Calculated properties

crystal	case	method	remark	net W deposition per ALD cycle at 200 °C [atoms/nm²]
thermal atomic layer deposition of W on W(110) from WOCl₄ and CH₃OH, with WOCl₄ dosed first	doses: 10 Pa for 2 s then 100 Pa for 10 s, with 5 s purges	a mean-field microkinetic model on r2SCAN+rVV10//rev-vdW-DF2 (worse than guessing on published processes)	this model missed its lab check; no growth of W, with solid WCl3 favoured; that may be false, as this functional puts deposition too far uphill	0.00